At the r2SCAN+rVV10 level, a lone S atom on unsupported graphene having a 21.8° tilt boundary of pentagon-heptagon defects (at the point of landing) shows a distance d from the membrane midplane of 2.04 Å, a net atomic charge of S from Bader analysis of -0.11 e, a S magnetic moment integrated in the PAW sphere of 0.00 μB, a distance d(S–C) from the guest S to the sheet's closest C of 1.90 Å, a greatest distance by which a membrane atom is displaced of 0.67 Å and a total spin magnetic moment of 0.00 μB.

At the r2SCAN+rVV10 level, one Pb atom on free-standing graphene with a divacancy whose 4 rim atoms are replaced by O (at the transition state for passing through) (remark: the highest hop lies on one face, not in the crossing) shows a vertical distance from the sheet midplane of 1.57 Å, a net atomic charge of Pb from Bader analysis of 1.35 e, a minimum Pb–O separation of 2.10 Å and a deformation energy, E_def, of the 2D sheet of 3.86 eV.